{"formula": "PtF4", "sg": "Fdd2", "case": "(010) surface, ending in half a plane of F over half a plane of F and Pt", "xc": "DFT (r2SCAN)", "surface energy σ [J/m²]": 0.42}
{"formula": "manganese metavanadate(110) surface", "sg": "C2/c", "case": "top layer O (out of VO), then V (out of VO) and 2 O", "xc": "r2SCAN+U", "surface energy σ [J/m²]": 0.38}